DFT results

We ran r²SCAN+rVV10 on W₂MoTe₆ (C2/m) and found that its density is 8.693 g/cc, its mean nearest-neighbor separation is 2.680 angstrom, its lattice parameter a is 17.70 angstrom, its unit-cell parameter b is 3.517 angstrom, its cell parameter along the c axis is 8.297 angstrom and its conventional-cell β is 114.6 °. We ran HSE06 hybrid DFT on ordered Al₀.₅Ga₀.₅Te (P4/nmm) and found that its computed band gap is 0.00 eV.